We ran LAK on r2SCAN geometries on an O atom (bonded to 4 In; 3.07 Å from the defect) at an O vacancy (charge 0; the missing O was bonded to 1 In, 1 Ga and 2 Zn; nearest metals In at 1.7 Å, Ga at 1.7 Å, Zn at 2.4 Å, Zn at 2.8 Å and In at 3.6 Å) in InGaZnO₄ with an amorphous structure (remark: such values missed their lab check; a learned potential made the glass) and found that its ¹⁷O QCC (C_Q) is -2.21 MHz.

When AlNb₄C₃ MAX phase (r2SCAN-optimized geometry) is calculated with PBEsol + Boltzmann transport with a constant mean free path (remark: not checked against measurements), the orbital MR (B ⊥ I, Bλ = 100 T nm, three-axis average) is 1.6 %, the orbital MR (B ⊥ I, Bλ = 1000 T nm, three-axis average) is 45 %, the orbital Δρ_∥/ρ_0 averaged over three axes at Bℓ = 100 T·nm is 0.72 % and the orbital Δρ_∥/ρ_0 averaged over three axes at Bℓ = 1000 T·nm is 9.1 %.

When F on O's site in rutile TiO2 [P42/mnm] (charge 0, spin 1/2, about Cs symmetry, nucleus: O with 3 Ti at 1.90 to 2.04 Å, 2.04 Å from the atom with the most spin) is calculated with PBEsol on HSE06 geometries, the isotropic hyperfine parameter a for ¹⁷O is 2.00 MHz, the anisotropic ¹⁷O hyperfine coupling constant b (A∥ = a + 2b) is -1.11 MHz and the ∫(ρ↑ − ρ↓) dV over the atom's Voronoi cell is 0.008 electrons.

When the reaction [C4H9S]* + HfCp2Cl2 → Cl* + [C4H9S]Hf(C5H5)2Cl (HfCp2Cl2 = dichlorobis(cyclopentadienyl)hafnium) at a full inhibitor layer of butanethiol (bound by BuSH + OH* → C4H9S* + H2O; 3.3 per nm²), less one molecule per cell, on amorphous HfO₂ surface with an OH density of 6.7 nm⁻² (1.19 nm² slab cell, gas phase at 10 Pa) is calculated with transition-state theory on optB88-vdW//r2SCAN+rVV10 (remark: not checked against measurements; from a constrained structure, not a true saddle; in the adsorbed product the ligand only bridges to the surface; one patch of a glass that a learned potential made; the constraint may raise the top; the products lie above the transition state; with estimated vibrations), the log10 of the net rate per site in s⁻¹ at 150 °C, ignoring competing reactions is -2.6, the log10 of the net rate per site in s⁻¹ at 250 °C, ignoring competing reactions is -1.2 and the log10 of the net rate per site in s⁻¹ at 350 °C, ignoring competing reactions is -0.6.

When the reaction OMe* + H* → MeOH (ligand's removal by adsorbed hydrogen; following MeOH → OMe* + H*) on bare Ru(0001) (1.01 nm² cell) is calculated with r2SCAN+rVV10, the zero-point energy correction to the activation energy is -0.11 eV and the zero-point energy correction to the reaction energy to the separated products is 0.08 eV.

We ran RPBE on r2SCAN geometries on vacancy-mediated migration of Mo in nickel monoaluminide [Pm3̄m] (Ni sublattice, paired with V_Ni, rich limits at the elemental references or the onset of spontaneous vacancy formation, other compounds not considered) (remark: the same calculation in r2SCAN missed its lab check; an upper bound; diffusion in real samples may be far faster) and found that its diffusion activation energy at the equilibrium vacancy concentration under Ni-rich conditions is 3.36 eV and its diffusion activation energy at the equilibrium vacancy concentration under Al-rich conditions is 2.32 eV.

When the transition state of the gas-phase addition MoO2(acac)2 + H2O → MoO(acac)2(OH)2 (singlet path; acac: acetylacetonate) is calculated with ωB97X-D3(BJ), the magnitude of the imaginary wavenumber is 1344 cm⁻¹ and the q_Hirshfeld (first reactant fragment) is 0.03 e.

We ran CCSD(T)//ωB97X-D3(BJ) on the gas-phase reaction e + SbFCl → SbF + Cl⁺ + 2e (remark: not checked against measurements) and found that its thermochemical threshold at 0 K is 16.16 eV.

We ran r2SCAN+rVV10 on the ligand transfer O* + Hacac → O-H* + acac*, which hands acac to a top Sn atom (originally bonded to 5 O) on (110) face of rutile SnO₂ without adsorbates (periodic surface cell, 1.29 nm² in area) (remark: not checked against measurements; a higher saddle may lie on the way; no saddle was found; sensitive to the slab's thickness; the barrier from the intact adsorbed state is unknown) and found that its forward activation energy, relative to the initial state (IS) is 0.00 eV.

When the reaction O-H* + HfCp2Cl2 → O-Hf(C5H5)2Cl* + HCl (HfCp2Cl2 = dichlorobis(cyclopentadienyl)hafnium) at a full inhibitor layer of acetic acid (bound by AcOH + OH* → C2H3O2* + H2O; 3.4 per nm²) on amorphous SiO₂ surface with an OH density of 4.1 nm⁻² (1.45 nm² of surface per supercell) is calculated with ωB97M-V//r2SCAN+rVV10 (remark: not checked against measurements; a spectator ligand has slipped on or left its metal; one patch of a glass that a learned potential made; the slab has a lower form), the energy change of reaction from isolated reactants to adsorbed products is 0.88 eV and the reaction energy to the fully separated products, referenced to the separated reactants is 1.24 eV.

We ran ωB97M-V//ωB97X-D3(BJ) on the protolytic elimination of CH₃CHCH₂ from Pt(CH₂CHCH₂)₂ + N₂H₄ to form Pt(CH₂CHCH₂)(NH₂NH) in the gas phase (remark: this method missed its lab check on activation energies) and found that its enthalpy barrier at 298 K with respect to the free reactants on the singlet potential energy surface is 62.5 kJ/mol.

When initially bare Cu(110), after adsorbing 8.4 Br per nm² (0.72 nm² cell) is calculated with r2SCAN+rVV10, the Q_Bader (mean) of added Br bound to 2 Cu is -0.43 e and the mean bonded Br-Cu interatomic distance, added Br attached to 2 Cu is 2.465 Å.

When Naᵢ–Ga_{Si} in c-elemental silicon (charge 0, atom: Ga with 4 Si at 2.33 to 2.48 Å and 1 Na at 2.50 Å, part of the defect) is calculated with PBEsol ΔSCF on r2SCAN geometries (remark: such values missed their lab check, which had only other elements; one k-point can split like atoms by about 0.3 eV), the ΔE_B(Ga 2p) relative to Ga_Si (q = -1) is 0.53 eV.

We ran HSE06 on magnesium- and hafnium-codoped wurtzite AlN, with 4.17% and 4.17% of cation sites occupied, respectively (0 GPa, Al₄₄Mg₂Hf₂N₄₈ quasirandom supercell, single configuration, one polar domain) (remark: not checked against measurements) and found that its e33 piezoelectric coefficient is 1.73 C/m2, its e31 piezoelectric coefficient is -0.63 C/m2, its e15 piezoelectric coefficient is -0.32 C/m2 and its effective thin-film piezoelectric coefficient e31,f is -1.22 C/m2.

We ran r2SCAN+rVV10 on Si substituting for Cu at the coincidence interface of Al-terminated θ-CuAl2(001) with two sheets of graphene (solute coverage of one atom per 1.08 nm², surface unit cells matched 3:20, relative rotation 15°, 3.5% and -0.4% strain on graphene) (remark: not checked against measurements; an idealized interface, with no sites tried inside the graphene) and found that its energy to move a solute from a substitutional site in bulk CuAl₂ to the CuAl₂ fracture surface (negative if bound) is -0.05 eV.

When the gas-phase ion-pair formation e⁻ + AlMe(OtBu) → Al(OtBu)⁺ + CH3⁻ + e⁻ is calculated with PBE0-D3(BJ)//ωB97X-D3(BJ) (remark: not checked against measurements), the thermochemical threshold at 0 K is 9.94 eV.